Calculated properties

With HISS + one-dimensional multiphonon theory with HSE06 coupling, we obtain for zinc-site lead in wurtzite ZnO (P6_3mc, hexagonal) (net spin 0 μB at charge +2 and 1 μB at charge +1) (remark: other routes probably dominate; such values missed their lab check badly, and real capture can be far faster) a direct MPE hole capture cross section at room temperature (initial charge +1) of 2.8e-21 cm².
With r2SCAN + one-dimensional multiphonon theory with HSE06 coupling, we obtain for antimony-site oxygen in zinc blende GaSb (net spin 1 μB at charge 0 and 0 μB at charge -1, in a metastable form at charge -1) (remark: one charge is never the lowest (negative U); such values missed their lab check badly, and real capture can be far faster) an electron capture cross section by direct multiphonon emission at room temperature for the defect in charge state 0 of 4.3e-14 cm².
With DD-r2SCAN + one-dimensional multiphonon theory with HSE06 coupling, we obtain for oxygen-site sulfur complexed with a gallium-site vacancy in β-Ga2O3 (C2/m, monoclinic) (on the Ga site with 4 O neighbours at a mean 1.84 Å and the O site with 3 Ga neighbours at a mean 1.91 Å, net spin 1 μB at charge -2 and 0 μB at charge -3) (remark: one charge is never the lowest (negative U); such values missed their lab check badly, and real capture can be far faster) an electron capture cross section by direct multiphonon emission at room temperature for the defect in charge state -2 of 8.1e-21 cm².
Calculations on Ti on Al's site next to interstitial H in wurtzite AlN (P63mc) (net spin 0 μB at charge +2 and 1 μB at charge +1, in a metastable form at charge +1) with DD-r2SCAN + one-dimensional multiphonon theory with HSE06 coupling (remark: one charge is never the lowest (negative U); the pair isn't bound at some charges; other routes probably dominate; depends on where the coupling is taken; such values missed their lab check badly, and real capture can be far faster) yield an electron capture cross section by direct multiphonon emission at room temperature for the defect in charge state +2 of 2.1e-22 cm².
Calculations on a vacancy of Al in rhombohedral LaAlO3 (R-3c) (net spin 3 μB at charge +2 and 2 μB at charge +1) with HSE06 + one-dimensional multiphonon theory (remark: the same atoms are lower as another defect; the spin is unsure; the carrier changes its orbital on the way; from an extrapolated curve; such values missed their lab check badly, and real capture can be far faster) yield a direct MPE hole capture cross section at room temperature (initial charge +1) of 5.3e-17 cm², a direct MPE hole capture cross section at 150 K (initial charge +1) of 1.1e-17 cm², a direct MPE hole capture cross section at 450 K (initial charge +1) of 1.1e-16 cm², a hole capture coefficient C_p at room temperature by direct multiphonon capture, initial charge state +1 of 3.8e-10 cm³/s and a thermal activation energy of σ_p near 300 K, hole capture by the defect in charge state +1 of 0.05 eV.
With HSE06 + one-dimensional multiphonon theory, we obtain for aluminum-site silicon complexed with hydrogen in an interstitial position in α-Al2O3 (R-3c, rhombohedral) (net spin 1 μB at charge -1 and 0 μB at charge -2, in a metastable form at charge -2) (remark: such values missed their lab check badly, and real capture can be far faster) an electron capture cross section by direct multiphonon emission at room temperature for the defect in charge state -1 of 4.8e-17 cm², an electron capture cross section by direct multiphonon emission at 150 K for the defect in charge state -1 of 1e-17 cm², an electron capture cross section by direct multiphonon emission at 450 K for the defect in charge state -1 of 1.1e-16 cm², a direct multiphonon rate coefficient for electron capture at room temperature into the defect with initial charge q = -1 of 9.1e-10 cm³/s and an apparent activation energy for thermally activated electron capture, from σ_n(T) near 300 K, capture at charge -1 of 0.06 eV.
With DD-r2SCAN + one-dimensional multiphonon theory with HSE06 coupling, we obtain for silicon-site aluminum complexed with hydrogen in an interstitial position in α-quartz SiO2 (P3_221, trigonal) (net spin 1 μB at charge -1 and 0 μB at charge -2) (remark: one charge is never the lowest (negative U); the pair isn't bound at some charges; one vibration describes it poorly; the repulsion is overstated; depends on where the coupling is taken; such values missed their lab check badly, and real capture can be far faster) an electron capture cross section by direct multiphonon emission at room temperature for the defect in charge state -1 of 1.1e-17 cm².
With HISS + one-dimensional multiphonon theory with HSE06 coupling, we obtain for titanium-site iridium in rutile (TiO2) (net spin 2 μB at charge +1 and 1 μB at charge 0) (remark: depends on the cell's size; other routes probably dominate; depends on where the coupling is taken; such values missed their lab check badly, and real capture can be far faster) an electron capture cross section by direct multiphonon emission at room temperature for the defect in charge state +1 of 7.6e-23 cm².
With HSE06 + one-dimensional multiphonon theory, we obtain for a vacancy of S in zinc-blende ZnS (F-43m) (net spin 1 μB at charge +1 and 0 μB at charge 0) (remark: one charge is never the lowest (negative U); one vibration describes it poorly; other routes probably dominate; such values missed their lab check badly, and real capture can be far faster) an electron capture cross section by direct multiphonon emission at room temperature for the defect in charge state +1 of 5.5e-16 cm², an electron capture cross section by direct multiphonon emission at 150 K for the defect in charge state +1 of 3.3e-18 cm², an electron capture cross section by direct multiphonon emission at 450 K for the defect in charge state +1 of 5.5e-15 cm², a direct multiphonon rate coefficient for electron capture at room temperature into the defect with initial charge q = +1 of 1.4e-08 cm³/s, an apparent activation energy for thermally activated electron capture, from σ_n(T) near 300 K, capture at charge +1 of 0.17 eV and a direct MPE hole capture cross section at room temperature (initial charge 0) of 2.4e-15 cm².
Calculations on interstitial Ta in wurtzite GaN (P63mc) (net spin 1 μB at charge +4 and 0 μB at charge +3, in a metastable form at charge +3) with HISS + one-dimensional multiphonon theory with HSE06 coupling (remark: the same atoms are lower as another defect; an unsure charge correction; other routes probably dominate; such values missed their lab check badly, and real capture can be far faster) yield an electron capture cross section by direct multiphonon emission at room temperature for the defect in charge state +4 of 1.8e-21 cm².
With HISS + one-dimensional multiphonon theory with HSE06 coupling, we obtain for a vacancy of Y in cubic Y2O3 (Ia-3) (on the Y site with 6 O neighbours at a mean 2.28 Å, net spin 2 μB at charge +1 and 1 μB at charge 0) (remark: the carrier changes its orbital on the way; the host also self-traps holes; from an extrapolated curve; such values missed their lab check badly, and real capture can be far faster) a direct MPE hole capture cross section at room temperature (initial charge 0) of 6.9e-15 cm².
With DD-r2SCAN + one-dimensional multiphonon theory with HSE06 coupling, we obtain for carbon-site sulfur complexed with a native carbon interstitial in 4H-SiC (on the hexagonal site of C, net spin 0 μB at charge 0 and 1 μB at charge -1) (remark: it has rearranged away from the named sites; from an extrapolated curve; such values missed their lab check badly, and real capture can be far faster) an electron capture cross section by direct multiphonon emission at room temperature for the defect in charge state 0 of 3.2e-14 cm².
With DD-r2SCAN + one-dimensional multiphonon theory with HSE06 coupling, we obtain for C on Si's site next to a vacancy of N in beta-Si3N4 (P63/m) (on the N site with 3 Si neighbours at a mean 1.73 Å, net spin 1 μB at charge +2 and 0 μB at charge +1) (remark: one charge is never the lowest (negative U); such values missed their lab check badly, and real capture can be far faster) a direct MPE hole capture cross section at room temperature (initial charge +1) of 3.8e-20 cm².
With HSE06 + one-dimensional multiphonon theory, we obtain for a native fluorine interstitial in fluorite CaF2 (net spin 1 μB at charge 0 and 0 μB at charge -1) (remark: from an extrapolated curve; near or past the s-wave limit, so it only shows fast capture; such values missed their lab check badly, and real capture can be far faster) a direct MPE hole capture cross section at room temperature (initial charge -1) of 1.9e-13 cm², a direct MPE hole capture cross section at 150 K (initial charge -1) of 4.5e-13 cm², a direct MPE hole capture cross section at 450 K (initial charge -1) of 1.1e-13 cm², a hole capture coefficient C_p at room temperature by direct multiphonon capture, initial charge state -1 of 1.2e-06 cm³/s and a thermal activation energy of σ_p near 300 K, hole capture by the defect in charge state -1 of -0.03 eV.
With HSE06 + one-dimensional multiphonon theory, we obtain for Au on Si's site next to interstitial Li in diamond cubic Si (Fd-3m) (net spin 2 μB at charge 0 and 1 μB at charge -1) (remark: the spin is unsure; the carrier changes its orbital on the way; from an extrapolated curve; other routes probably dominate; such values missed their lab check badly, and real capture can be far faster) a direct MPE hole capture cross section at room temperature (initial charge -1) of 3.7e-24 cm², a direct MPE hole capture cross section at 450 K (initial charge -1) of 9.7e-22 cm² and a hole capture coefficient C_p at room temperature by direct multiphonon capture, initial charge state -1 of 5.7e-17 cm³/s.
With r2SCAN + one-dimensional multiphonon theory with HSE06 coupling, we obtain for Mg on Zn's site next to Zn on Ga's site in InGaZnO4 (P2/m) (with its cations ordered, net spin 1 μB at charge 0 and 0 μB at charge -1) (remark: other routes probably dominate; such values missed their lab check badly, and real capture can be far faster) an electron capture cross section by direct multiphonon emission at room temperature for the defect in charge state 0 of 2.2e-23 cm².
With DD-r2SCAN + one-dimensional multiphonon theory with HSE06 coupling, we obtain for S on O's site in HfZrO4 (Pc) (on the O site with 2 Hf + 1 Zr neighbours at a mean 2.11 Å, net spin 1 μB at charge +3 and 0 μB at charge +2, in a metastable form at charge +2) (remark: one charge is never the lowest (negative U); the carrier changes its orbital on the way; the host also self-traps holes; from an extrapolated curve; other routes probably dominate; such values missed their lab check badly, and real capture can be far faster) a direct MPE hole capture cross section at room temperature (initial charge +2) of 2.8e-21 cm².
With r2SCAN + one-dimensional multiphonon theory with HSE06 coupling, we obtain for hafnium-site titanium complexed with nitrogen in an interstitial position in monoclinic HfO2 (net spin 0 μB at charge -1 and 1 μB at charge -2, in a metastable form at charge -2) (remark: one charge is never the lowest (negative U); one vibration describes it poorly; such values missed their lab check badly, and real capture can be far faster) an electron capture cross section by direct multiphonon emission at room temperature for the defect in charge state -1 of 1e-16 cm².
Calculations on oxygen-site nitrogen in MgO (Fm-3m, cubic) (net spin 1 μB at charge +2 and 2 μB at charge +1) with DD-r2SCAN + one-dimensional multiphonon theory with HSE06 coupling (remark: one charge is never the lowest (negative U); one vibration describes it poorly; the carrier moves to other atoms on the way, and a lower barrier may exist; other routes probably dominate; such values missed their lab check badly, and real capture can be far faster) yield an electron capture cross section by direct multiphonon emission at room temperature for the defect in charge state +2 of 2.9e-17 cm².
Calculations on nitrogen in an interstitial position in monoclinic ZrO2 (net spin 1 μB at charge 0 and 0 μB at charge -1, in a metastable form at charge 0) with HISS + one-dimensional multiphonon theory with HSE06 coupling (remark: one charge is never the lowest (negative U); depends on where the coupling is taken; such values missed their lab check badly, and real capture can be far faster) yield an electron capture cross section by direct multiphonon emission at room temperature for the defect in charge state 0 of 5.7e-21 cm².
Calculations on Be on Ga's site next to a vacancy of As in zinc-blende GaAs (F-43m) (net spin 0 μB at charge +2 and 1 μB at charge +1) with DD-r2SCAN + one-dimensional multiphonon theory with HSE06 coupling (remark: one charge is never the lowest (negative U); such values missed their lab check badly, and real capture can be far faster) yield a direct MPE hole capture cross section at room temperature (initial charge +1) of 2.3e-16 cm².
Calculations on Na on In's site in bixbyite In2O3 (Ia-3) (on the In site with 6 O neighbours at a mean 2.19 Å, net spin 1 μB at charge +1 and 0 μB at charge 0) with r2SCAN + one-dimensional multiphonon theory with HSE06 coupling (remark: the same atoms are lower as another defect; the host also self-traps holes; from an extrapolated curve; such values missed their lab check badly, and real capture can be far faster) yield a direct MPE hole capture cross section at room temperature (initial charge 0) of 5.2e-16 cm².
With HISS + one-dimensional multiphonon theory with HSE06 coupling, we obtain for an oxygen-on-nitrogen antisite defect in Si2N2O (Cmc2_1, orthorhombic) (net spin 1 μB at charge -2 and 0 μB at charge -3) (remark: one charge is never the lowest (negative U); one vibration describes it poorly; the repulsion is overstated; such values missed their lab check badly, and real capture can be far faster) an electron capture cross section by direct multiphonon emission at room temperature for the defect in charge state -2 of 2e-24 cm².
With HISS + one-dimensional multiphonon theory with HSE06 coupling, we obtain for a silicon-site vacancy in ZrSiO4 (I4_1/amd, tetragonal) (net spin 0 μB at charge -2 and 1 μB at charge -3, in a metastable form at charge -2) (remark: one charge is never the lowest (negative U); a lower electronic state was found; one vibration describes it poorly; the carrier moves to other atoms on the way, and a lower barrier may exist; the repulsion is overstated; such values missed their lab check badly, and real capture can be far faster) an electron capture cross section by direct multiphonon emission at room temperature for the defect in charge state -2 of 3.8e-23 cm².
Calculations on a native boron interstitial in zinc blende BN (net spin 0 μB at charge +1 and 1 μB at charge 0, in a metastable form at charge +1) with DD-r2SCAN + one-dimensional multiphonon theory with HSE06 coupling (remark: the carrier changes its orbital on the way; one vibration describes it poorly; from an extrapolated curve; such values missed their lab check badly, and real capture can be far faster) yield a direct MPE hole capture cross section at room temperature (initial charge 0) of 2.5e-20 cm².